crystal; symmetry; functional; E_f [eV/atom]; expt.
HgBe4S5; I-4; r²SCAN+rVV10; -0.99; -
Hf2ZrGe3Sb2Te; P4/nmm; r²SCAN+rVV10; -0.68; -
MnGeO4; Cmmm; r²SCAN+rVV10; -1.99; -
Sn7TiCr8BiAs7O48; C2; r²SCAN+U; -1.89; -
RhGa3O6; P21/c; r²SCAN; -1.78; -
WTa14Ti2Si4B18; Cmmm; r²SCAN; -0.80; -
Bi4O5F2; P21; r²SCAN; -1.62; -
In2GaN3; Cc; r²SCAN; -0.25; -
rubidium magnesium chloride; Pm-3m; r²SCAN+rVV10; -2.30; -
Cu4Te5Se; Pmmn; r²SCAN+rVV10; -0.01; -
SnRhLa; P-62m; r²SCAN; -0.94; -
La5O2NS4; C2/m; r²SCAN; -2.81; -
TiCoGe; P4/nmm; r²SCAN; -0.53; -
Zr5HgBa24O36; P-1; r²SCAN0; -2.94; -
CsIr(SO4)2; P-3; HSE; -1.38; -
Ta2Ti4C5; C2/m; r²SCAN; -0.96; -
Ga2RuLa6; P-62m; r²SCAN; -0.41; -
Al4Ga13Cs6Si4As13; F-43m; r²SCAN+rVV10; -0.35; -
GeSi11C12; P3m1; HSE06+D3; -0.29; -
Pd6Sr2Si; P-3m1; r²SCAN; -0.63; -
Nb3RbO8; P21/m; HSE; -2.69; -
Re3Nb5; Im-3m; revTPSS; -0.25; -
SiSe2; I-42d; r²SCAN+rVV10; -0.50; SiSe2 (phase not stated): formation enthalpy = -177.6 kJ/mol, or -0.6136 eV/atom (single crystal, 298.15 K, fluorine combustion calorimetry)
CdCu2O4; P2/c; r²SCAN; -0.77; -